| compound | space group | system | theory | remark | result |
|---|---|---|---|---|---|
| CrPSe4 | P-1 | - | rVV10 | - | largest local magnetic moment (spin contribution) 2.895 μ_B |
| Fe$_{2}$Co$_{5}$Ge | Pbam | (100) face, 7.3 Å film | PBEsol | - | work function Φ 4.35 eV |
| Pt$_{5}$Au$_{4}$ | I4/mmm | - | PBEsol | - | electronic density of states near the Fermi level (within about 0.2 eV) 0.779 states/eV per atom |
| Sr$_{2}$SnS$_{3}$ | C2/c | (001) face, 4.0 Å film | r2SCAN | - | ionization energy 3.89 eV |
| SiO$_{2}$ | C2/m | point defect $\mathrm{Li_{Si}}$ (site 1 of 2), 1 in 12 | TM | doubtful: it includes the strain energy of another functional's geometry | substitutional energy 9.47 eV |
| MgZrSb | - | (001) slab, about 7 Å thick (on the ordered crystal's own axes), with Y for the outermost Mg | WC | - | work function Φ 2.65 eV |
| Pt$_{4}$S$_{2}$Se$_{5}$Te | P3m1 | neutral point defect $\mathrm{v_{S}}$ (site 1 of 2), 36-atom cell | GFN1-xTB (tight binding) | - | electronic density of states near the Fermi level (within about 0.4 eV) 0.345 states/eV per atom |
| Ta2CN | P3m1 | (11-20) surface, 6.5 Å film | LDA | - | electronic density of states near the Fermi level (within about 0.2 eV) 0.451 states/eV per atom |
| AgZn$_{2}$InTe$_{4}$ | I$\bar{4}$2m | point defect $\mathrm{Cd_{In}}$, 1 in 4 | r²SCAN+rVV10 | doubtful | net spin magnetisation per cell 0.230 μ_B; largest local magnetic moment (spin contribution) 0.023 μ_B |
| Ca5MnSe6 | C2/m | Br substituting for Se (site 2 of 2), 1 in 18 | HSE06 | - | computed largest energy gap near the Fermi level 2.716 eV; computed energy gap between occupied and unoccupied states 0.000 eV; net spin magnetisation per cell 14 μ_B; largest local magnetic moment (spin contribution) 4.670 μ_B |
| CaCu$_{2}$Al$_{2}$ | I4/mmm | neutral point defect $\mathrm{v_{Cu}}$ (4-fold site), 30-atom cell, from the pure elements | r2SCAN | - | ΔE$_{f}$ 0.61 eV |
| Nb$_{2}$WSe$_{6}$ | C2/m | - | rVV10 | - | electronic density of states near the Fermi level (within about 0.4 eV) 0.373 states/eV per atom |
| W$_{3}$Mo$_{3}$Al$_{2}$ | R32 | (10$\bar{1}$0) face, 8.1 Å film | EAM (force field) | - | surface energy 1.88 J m⁻² |
| RhPt2Ni2Al5 | - | (110) film, about 8 Å thick (on the ordered crystal's own axes), with Ag for the outermost Pt | r2SCAN | - | electronic density of states near the Fermi level (within about 0.2 eV) 0.423 states/eV per atom |
| SrCa$_{2}$Te$_{3}$ | Immm | - | vdW-DF3-opt2 | - | formation energy from the elements -1.77 eV atom⁻¹ |
| Ru2Co3 | Immm | (110) surface, 8.4 Å film | PBEsol | - | work function Φ 5.11 eV |